Cs2Te3 in Cmc21 was studied in Boltzmann equation in r²SCAN, where its mean width of the phonons, as a share of their frequency, at 300 K by the Boltzmann equation in r2SCAN equals 4.69 %.
Within Boltzmann equation in r²SCAN, CTGS in P321 is found to have a mean width of the phonons, as a share of their frequency, at 300 K by the Boltzmann equation in r2SCAN of 13.44 %.
KAgSe in P4/nmm was studied in Boltzmann equation in r²SCAN+rVV10, where its mean width of the phonons, as a share of their frequency, at 300 K by the Boltzmann equation in r2SCAN equals 22.50 %.
Within Boltzmann equation in r²SCAN, La2SnO in Cmcm (temperature: 300) is found to have a mean width of the phonons, as a share of their frequency, at 300 K by the Boltzmann equation in r2SCAN of 2.70 % and a share of the lattice thermal conductivity that is tunnelling between modes at 300 K by the Boltzmann equation in r2SCAN of 4.00 %.
Within Boltzmann equation in r²SCAN, La3Ge2Cl in C2/m (temperature: 300) is found to have a mean width of the phonons, as a share of their frequency, at 300 K by the Boltzmann equation in r2SCAN of 1.11 %.
Within Boltzmann equation in r²SCAN+rVV10, MgLi2H4 in Cmmm (temperature: 300) is found to have a mean width of the phonons, as a share of their frequency, at 300 K by the Boltzmann equation in r2SCAN of 8.67 %.
stannite CdAg2GeSe4 was studied in Boltzmann equation in r²SCAN, where its mean width of the phonons, as a share of their frequency, at 300 K by the Boltzmann equation in r2SCAN equals 8.60 %.
Within Boltzmann equation in r²SCAN, Y2CTe in R-3m (temperature: 300) is found to have a mean width of the phonons, as a share of their frequency, at 300 K by the Boltzmann equation in r2SCAN of 2.37 % and a share of the lattice thermal conductivity that is tunnelling between modes at 300 K by the Boltzmann equation in r2SCAN of 2.26 %.
Within Boltzmann equation in r²SCAN+rVV10, ZnHg4Te5 in R3m is found to have a mean width of the phonons, as a share of their frequency, at 300 K by the Boltzmann equation in r2SCAN of 9.24 %.
GaHgSbTe in R3m (temperature: 300, grain: 1) was studied in Boltzmann equation in r²SCAN+rVV10, where its mean width of the phonons, as a share of their frequency, at 300 K by the Boltzmann equation in r2SCAN equals 4.49 % and its share of the lattice thermal conductivity that is tunnelling between modes at 300 K by the Boltzmann equation in r2SCAN equals 4.11 %.
CaGeN in C2/m (temperature: 300) was studied in Boltzmann equation in r²SCAN, where its mean width of the phonons, as a share of their frequency, at 300 K by the Boltzmann equation in r2SCAN equals 4.19 % and its share of the lattice thermal conductivity that is tunnelling between modes at 300 K by the Boltzmann equation in r2SCAN equals 5.55 %.
Within Boltzmann equation in r²SCAN, Hg2PbO4 in Pbam (temperature: 300) is found to have a mean width of the phonons, as a share of their frequency, at 300 K by the Boltzmann equation in r2SCAN of 5.48 % and a share of the lattice thermal conductivity that is tunnelling between modes at 300 K by the Boltzmann equation in r2SCAN of 19.59 %.
SnZrTe4 in Cmc21 was studied in Boltzmann equation in r²SCAN+rVV10, where its mean width of the phonons, as a share of their frequency, at 300 K by the Boltzmann equation in r2SCAN equals 1.70 %.
Within Boltzmann equation in r²SCAN, SnTi9O20 in C2/m is found to have a mean width of the phonons, as a share of their frequency, at 300 K by the Boltzmann equation in r2SCAN of 16.40 %.
Ba4P2O in P21/c (temperature: 300) was studied in Boltzmann equation in r²SCAN, where its mean width of the phonons, as a share of their frequency, at 300 K by the Boltzmann equation in r2SCAN equals 66.99 %.
silver thioarsenate in Pmn21 was studied in Boltzmann equation in r²SCAN, where its mean width of the phonons, as a share of their frequency, at 300 K by the Boltzmann equation in r2SCAN equals 13.43 %.
Within Boltzmann equation in r²SCAN+rVV10, Mg2HgSe3 in Cc is found to have a mean width of the phonons, as a share of their frequency, at 300 K by the Boltzmann equation in r2SCAN of 2.90 % and a mean lattice thermal conductivity in r2SCAN with dispersion forces at 300 K of 1.27 W/(m K).
CaGd4O7 in C2/m (temperature: 300) was studied in Boltzmann equation in r²SCAN, where its mean width of the phonons, as a share of their frequency, at 300 K by the Boltzmann equation in r2SCAN equals 2.59 % and its share of the lattice thermal conductivity that is tunnelling between modes at 300 K by the Boltzmann equation in r2SCAN equals 11.54 %.
Tl3NaTe2 in C2/m was studied in Boltzmann equation in r²SCAN+rVV10, where its mean width of the phonons, as a share of their frequency, at 300 K by the Boltzmann equation in r2SCAN equals 15.90 %.
ZnAg2SiO4 in Pc was studied in Boltzmann equation in r²SCAN, where its mean width of the phonons, as a share of their frequency, at 300 K by the Boltzmann equation in r2SCAN equals 8.47 %.
Within Boltzmann equation in r²SCAN, Na3BS3 in C2/c is found to have a mean width of the phonons, as a share of their frequency, at 300 K by the Boltzmann equation in r2SCAN of 23.00 %.
ZnHgMg14O16 in P4/mmm was studied in Boltzmann equation in r²SCAN, where its mean width of the phonons, as a share of their frequency, at 300 K by the Boltzmann equation in r2SCAN equals 1.74 %, its mean lattice thermal conductivity at 300 K by the Boltzmann equation in r2SCAN equals 7.49 W/(m K) and its mean lattice thermal conductivity in r2SCAN at 300 K in grains of 20 nm equals 3.83 W/(m K).
Within Boltzmann equation in r²SCAN, Zn2La2O5 in Pnma is found to have a mean width of the phonons, as a share of their frequency, at 300 K by the Boltzmann equation in r2SCAN of 9.93 %.